Calculated properties

| crystal | space group | system | method | remark | E_form [eV] |
|---|---|---|---|---|---|
| Pd5BiAs | P4/mmm | neutral Bi-on-Pd antisite (11-fold site), 28-atom cell, from the pure elements | r2SCAN+SOC | - | 2.32 |
| CaAg3Ga2 | P6/mmm | neutral Ga vacancy, 36-atom cell, from the pure elements | N12 | doubtful: it includes the strain energy of another functional's geometry | 1.13 |